Ba2In2O5 (C2/m), Pb substituting for In, 1 in 8 / mBEEF / calculated E_LUMO − E_HOMO: 0.151 eV